{"compound": "bare Mo(110) slab", "system": "reaction NH3 → NH2* + H*, 1.12 nm² cell, gas at 10 Pa", "method": "transition-state theory on optB88-vdW//r2SCAN+rVV10", "remark": "r2SCAN+rVV10 missed its lab check on sticking probabilities; assumes that the H is carried off", "log10(r_net / s⁻¹) per site at 150 °C, competing reactions neglected": 4.1, "log10(r_net / s⁻¹) per site at 250 °C, competing reactions neglected": 4.4, "log10(r_net / s⁻¹) per site at 350 °C, competing reactions neglected": 4.1, "log10(r_net / s⁻¹) per site at 450 °C, competing reactions neglected": 3.8}